Computed values

| compound | space group | case | theory | remark | result |
|---|---|---|---|---|---|
| As1 Sc4 Se3 | I4/mmm, No. 139 | silicon on the arsenic site, 1 in 4 | TM | - | density of states within about 0.4 eV of the Fermi level 0.474 states/eV per atom |
| Cd1 Hg5 Te6 | P3m1, No. 156 | neutral tellurium vacancy (site 5 of 6), 36-atom cell, from the pure elements | r²SCAN+SOC | doubtful: it includes the strain energy of another functional's geometry | defect formation energy 1.61 eV |
| BaZrWN4 | P21/m | - | hybrid DFT (HSE06) | - | lattice constant a 5.770 Å; lattice constant b 5.908 Å; lattice constant c 7.361 Å; density 6.525 g/cm³; mean distance to the nearest neighbour 1.987 Å; β of the conventional cell 108.2 ° |
| ordered Ga₀.₅Al₀.₅As | P-3m1, No. 164 | - | SCAN+rVV10 | doubtful: it includes the strain energy of another functional's geometry | energy of formation -0.11 eV per atom |
| CrB-type TaB | - | silver on the tantalum site, 1 in 14 | DFT (PBEsol) | - | substitution energy 4.29 eV |
| Ca3Cu2Mn2As4 | P-3m1 | Ge substituting for As (3-fold site), 1 in 12 | PBEsol+DMFT | - | largest lasting moment of a d shell in the paramagnet 3.917 μB; largest instantaneous moment of a d shell 4.014 μB |
| Ba1 In2 Mg2 Sr2(11-20) surface | R-3m, No. 166 | 10.4 Å film | DFT (PBEsol) | - | density of states within about 0.2 eV of the Fermi level 0.763 states/eV per atom |
| Al1 Cu5 Pt6 | Cmmm, No. 65 | - | MACE-MPA-0 (machine-learned potential) | - | energy of formation -0.35 eV per atom |
| Al12 Co1 Ni2 | C2/m, No. 12 | - | vdW-DF2 | - | density of states within about 0.4 eV of the Fermi level 0.370 states/eV per atom |
| rhombohedral perovskite LaAlO₃ | - | nickel on the aluminum site, 25% Ni | DFT (PBEsol) | - | net spin moment of the cell 1 μB; largest spin moment on one atom 0.767 μB |
| O1 Pb3 Zr5 | P6₃/mcm, No. 193 | nitrogen on the oxygen site, 1 in 4 | DFT (PBEsol) | - | density of states within about 0.4 eV of the Fermi level 0.561 states/eV per atom |
| Al3GaO4 | C2 | - | DFT (r2SCAN) | - | bulk modulus 110 GPa |
| Al1 Ca2 Rh3 Si4 | P-4m2, No. 115 | neutral rhodium-on-calcium antisite defect, 30-atom cell | DFT (PBEsol) | - | density of states within about 0.4 eV of the Fermi level 0.464 states/eV per atom |
| Pd1 Rh2 Si2(101) surface | P4/mbm, No. 127 | 10.3 Å film | HISS | - | calculated band gap 0.00 eV |
| Ag4 Ca1 P2(001) surface | P4₂/mnm, No. 136 | 8.2 Å film | DFT (PBEsol) | - | density of states within about 0.2 eV of the Fermi level 0.358 states/eV per atom |
| Fe3 Ni2 Pt4 | C2/m, No. 12 | - | SevenNet-0 (machine-learned potential) | - | energy of formation -0.15 eV per atom |
| Ag4 Sc1 Y1 | P4/mmm, No. 123 | - | DFT (PBEsol) | - | lowest optical phonon at the zone centre (negative if imaginary) 83.91 cm⁻¹ |
| Ge1 O6 Sn1 Zn2 | R3, No. 146 | indium on the zinc site (site 2 of 2), 1 in 8 | MACE-MPA-0 (machine-learned potential) | - | substitution energy 0.08 eV |
| Ni1 Se4 V2(010) surface | C2/m, No. 12 | 8.3 Å film | SevenNet-l3i5 (machine-learned potential) | - | surface energy 0.49 J/m² |
| Al1 Ni1 Pt1 | Pnma, No. 62 | - | TM | doubtful: it includes the strain energy of another functional's geometry | energy of mixing from Ni2Al and Pt2Al in the Pnma structure -38.37 meV/atom |
| La3 Lu4 S12 Sc1 | Pm, No. 6 | - | PET-OMAD-S (machine-learned potential) | - | shear modulus (Hill average) 17.26 GPa; Young's modulus (Hill average) 47.10 GPa; highest zone-centre vibration of the computed cell 308.5 cm⁻¹; energy of mixing from LaLuS3 and ScLuS3 in the Pnma structure 5.966 meV/atom; Poisson's ratio (Hill average) 0.364; longitudinal speed of sound in a polycrystal 3.797 km/s |
| Al3 Cu3 Pt4 | P3m1, No. 156 | neutral platinum vacancy (next to 5 Al, 3 Cu and 3 Pt), 30-atom cell, from the pure elements | DFT (r2SCAN) | - | defect formation energy 2.45 eV |
| I6 Sn1 Sr2 | C2/m, No. 12 | - | r²SCAN+rVV10 | - | mean electron mass 0.67 electron masses |
| Na2PbCdCl6 | R3 | neutral Na vacancy (site 1 of 2), 30-atom cell | DFT (r2SCAN) | - | calculated widest gap near the Fermi level 3.561 eV; calculated gap between filled and empty levels 0.022 eV |
| ordered Mg₀.₅Zn₀.₅Te(010) surface | Pna2₁, No. 33 | 17.7 Å film | DFT (PBEsol) | - | electron affinity 3.41 eV |
| C2 Ga1 Ta4 Zn1 | P-6m2, No. 187 | tin on the gallium site, 1 in 4 | TM | - | density of states within about 0.4 eV of the Fermi level 0.384 states/eV per atom |
| N2 Ti2 W1 Zr1(010) surface | Amm2, No. 38 | 10.4 Å film | MS0 | - | density of states within about 0.2 eV of the Fermi level 0.664 states/eV per atom |
| Nb3Si2 | P4/mbm | - | hybrid DFT (HSE06) | - | density of states within about 0.4 eV of the Fermi level 0.441 states/eV per atom |
| Fe5Pt2Pd2Ni | P4mm | (110) surface, 5.6 Å film | DFT (PBEsol) | - | density of states within about 0.2 eV of the Fermi level 0.936 states/eV per atom; largest spin moment on one atom 3.174 μB |
| Al1 Cu1 Pd2 | I4/mmm, No. 139 | - | DFT-LDA | - | density of states within about 0.4 eV of the Fermi level 0.253 states/eV per atom |
| C1 Ru2 Y1 Zn2 | P4/mmm, No. 123 | neutral zinc self-interstitial, 24-atom cell | optB88-vdW | - | density of states within about 0.4 eV of the Fermi level 0.404 states/eV per atom |
| MgLaZnIn2 | I-4m2 | (100) surface, 4.5 Å film | DFT (r2SCAN) | - | surface energy 0.92 J/m² |